DFT results

compound	symmetry	system	functional	remark	result
orthorhombic Hg2Mg2Te3Se	#42	-	PET-MAD-S 1.6 (machine-learned potential)	-	Hill-averaged shear modulus G_H 13.40 GPa; VRH Young's modulus 36.15 GPa; highest zone-center phonon frequency of the computed cell 270.6 cm^-1; energy relative to the composition-weighted average of MgHgTe2 and MgHgSe2 in their P-4m2 forms 6.865 meV per atom; Poisson's ratio (Voigt–Reuss–Hill average) 0.348; polycrystalline longitudinal sound velocity 3.163 km/s
trigonal V2HfS2Se4	#156	-	SCAN+rVV10	-	computed E_gap 0.00 eV
Zr3Co4Ge4	Immm	-0.8% biaxial strain in the (001) plane	PBEsol	without LO-TO splitting	highest phonon wavenumber at q = 0 (without LO–TO splitting) 314 cm^-1
tetragonal ZnHgSe2	#122	-	r2SCAN50	-	average volume per atom 25.3 Å^3/atom